Computed values

At the optB88-vdW//rev-vdW-DF2 level, CpH adsorbed on Sc/Si-terminated ScSi(010) (axes c < a < b) (remark: the same calculation in rev-vdW-DF2 missed its lab check) shows an adsorption energy (negative values indicate binding) of -1.49 eV and a ΔE_form (ref. CH4(g) and H2(g)) of 4.49 eV.

At the rev-vdW-DF2 level, CH3CH2CH3 adsorbed on the Ru(10-15) surface (remark: this method missed its lab check) shows an adsorption energy (negative values indicate binding) of -0.67 eV and a ΔE_form (ref. CH4(g) and H2(g)) of 0.67 eV.

According to RPBE//rev-vdW-DF2, Ni/Si-terminated NiSi(111) with adsorbed SiH3F (remark: the same calculation in rev-vdW-DF2 missed its lab check) has an adsorption energy (negative values indicate binding) of 0.13 eV and a formation energy E_f with respect to gaseous HF, SiH4 and H2 of -0.85 eV.

According to ωB97M-V//r2SCAN+rVV10, InMe3 adsorbed on amorphous SiO2 with 4.1 F per nm² (undissociated, 0.69 molecules/nm²) (remark: not checked against measurements; one small patch, and a learned potential made the glass; the surface is metastable, as it has a lower form) has an E_ads (negative for stable adsorption) of -0.63 eV.

At the ωB97M-V//r2SCAN+rVV10 level, aniline adsorbed on Si(100)-(2×1), with one H on each dimer atom (undissociated, 0.85 molecules/nm²) (remark: not checked against measurements) shows an E_ads (negative for stable adsorption) of -0.46 eV.

At the HSE06-D3//r2SCAN+rVV10 level, 1,2,4-triazole adsorbed on hydroxylated α-Al2O3(0001), with 15.3 bridging OH per nm² (undissociated, 0.73 molecules/nm²) (remark: not checked against measurements) shows an E_ads (negative for stable adsorption) of -0.90 eV.

At the r2SCAN+rVV10 level, MoO2Cl2 adsorbate on a bare β-Mo2N(001) slab (undissociated, 0.69 molecules/nm²) (remark: this method missed its lab check; the surface is metastable, as it has a lower form) shows an E_ads (negative for stable adsorption) of -5.77 eV.

At the RPBE-D3//r2SCAN+rVV10 level, CoCp(CO)2 adsorbed on a free monolayer of MoS2 (coverage 0.72 per nm², intact) (remark: not checked against measurements) shows an E_ads (negative for stable adsorption) of -0.56 eV.

According to r2SCAN+rVV10, CoCp(CO)2 adsorbed on bare Ti(0001) (undissociated, 0.84 molecules/nm²) (remark: this method missed its lab check; partly dissociated, with a bond stretched by over 18%; may include a change of the slab's magnetic state; the slab's magnetism is unchecked; the slab's magnetism is probably much exaggerated) has an E_ads (negative for stable adsorption) of -7.72 eV.

At the ωB97M-V//r2SCAN+rVV10 level, BF3 on an initially clean (111) surface of Cu2O (undissociated, 0.81 molecules/nm²) (remark: not checked against measurements) shows an E_ads (negative for stable adsorption) of -1.59 eV.

At the RPA@PBEsol//r2SCAN+rVV10 level, SiCl4/a-HfO2 with 6.7 surface OH groups per nm² (undissociated, 0.84 molecules/nm²) (remark: not checked against measurements; one small patch, and a learned potential made the glass; at best metastable, as a reacted form is lower in r2SCAN+rVV10) shows an E_ads (negative for stable adsorption) of -1.14 eV.

At the r2SCAN+rVV10 level, HfCp(NMe2)3 adsorbed on bare monoclinic WO3(001) (undissociated, 0.92 molecules/nm²) (remark: not checked against measurements; the gap nearly closes, so it's sensitive to the cell and method) shows an E_ads (negative for stable adsorption) of -2.17 eV.